Computed values

Task: estimate the RPBE result for a regular Si-N bond near the interface of nitrided SiO2 on 4H-SiC(11-20) (0.8 Å into the 4H-SiC from interface 1, total charge 0, reaction: among the atoms of Si-N + H2O, a step that breaks Si-O and O-H and forms Si-O, Si-O and N-H) (remark: one path at one site in one model; a more direct path may be much lower; not checked against measurements).
Answer: forward energy barrier 2.01 eV and activation energy of the reverse reaction 1.38 eV

Q: What does r2SCAN meta-GGA give for near-interfacial V_O in model 2 of an amorphous SiO2/InGaZnO4 bilayer, both layers amorphous (6.6 Å into the amorphous InGaZnO4 from interface 1, total charge +2, reaction: H in the O vacancy + H on a nearby anion → the vacancy + H2) (remark: one path at one site in one model; the reactants have a lower arrangement; not checked against measurements)?
A: The forward energy barrier is 1.29 eV.

Q: What does HISS give for Si_db (back-bonded to three O) near the interface of a nitrided SiO2 film on a Si(110) substrate (6.1 Å into the amorphous SiO2 from interface 1, total charge 0, reaction: Si• + H2 → Si-H + H) (remark: one path at one site in one model; the same calculation in HSE06 missed its lab check)?
A: The forward energy barrier is 0.47 eV, the activation energy of the reverse reaction is 0.21 eV and the reaction energy ΔE_r (E_FS − E_IS) is 0.25 eV.